{"compound": "SiO2 on Si(110)", "system": "Si dangling bond (backed by three Si, a centre of the Pb family) with P in place of the Si near the interface, 0.8 Å into the Si from interface 2", "method": "HSE06", "remark": "one site in one model; shallow levels aren't counted", "thermodynamically stable charge state across the entire band gap of Si [e]": 0.00}
{"compound": "regular Hf atom (as a self-trapping site) near the interface of HfO2/SiO2 on Si(001) (model 2)", "system": "in a-HfO₂, 5.0 Å from interface 2, the first SiO₂–HfO₂ interface, 6-fold O-coordinated site", "method": "r2SCAN", "remark": "one site in one model; shallow levels aren't counted", "thermodynamically stable charge state across the entire band gap of Si [e]": 0.00}